Simulation summary

r2SCAN+SOC gives YCd3 (Cmcm) (pressurized to 2 GPa) a density of states within about 0.2 eV of the Fermi level of 0.506 states/eV per atom.
DFT-PBEsol gives Ag2Al (Cmmm) a volume of 16.1 Å³ per atom.